- CrVTe4 (space group Imma, No. 74), P = 2 GPa: DFT (PBEsol) N(E) within ~0.4 eV of EF 0.712 states/eV per atom, DOS spin polarization near EF 53.68 %, maximum spin magnetic moment on a single atom 2.789 Bohr magnetons
- Fe3O5 (space group Amm2, No. 38): MACE-MPA-0 (machine-learned potential) (remark: doubtful; without LO-TO splitting) highest optical phonon frequency at Γ 511 cm⁻¹
- ordered In0.25Ga0.5Al0.25Sb (space group Pmm2, No. 25): GW (G0W0@PBE) computed minimum direct band gap 0.703 eV
- ordered Hf0.5Zr0.5GeO4 (space group I-4, No. 82), biaxially strained by +1% in the (001) plane: DFT (PBE) atomic volume 11 Å3/atom
- PbSi4C2Ge3 (space group R3m, No. 160), biaxially strained by -2.4% in the (0001) plane: GFN1-xTB (tight binding) N(E) within ~0.2 eV of EF 0.308 states/eV per atom
- Ga4SbAs3 (space group P-43m): rSCAN atomic volume 24 Å3/atom
- ordered Sb0.5As2.5Ga2 (space group I-4, No. 82): GFN1-xTB (tight binding) frequency of the lowest Γ-point optical mode (negative values denote imaginary frequencies) 39.26 cm⁻¹
- PbSi4CGe4 (space group Cm, No. 8): PET-MAD-S 1.6 (machine-learned potential) formation enthalpy 0.3 eV/atom